H abstraction, Mo((CH₃)₃CN)2(N(CH₃)₂)2(ads) → Mo(CH₃C(CH₂)(CH₃)N)((CH₃)₃CN)(N(CH₃)₂)2(ads) + H(ads), on Mo(321) with 7.8 O atoms/nm² preadsorbed, cell cross-section 1.67 nm^2 by harmonic transition-state theory on rev-vdW-DF2 (remark: this method missed its lab check on clean surfaces' barriers; the layer rearranges into a higher form than its reference, and a lower one may exist; may be too fast, as any rise to the separated fragments isn't counted) → decadic logarithm of the reactive sticking coefficient at 300 °C in the absence of blocking by the layer 0.0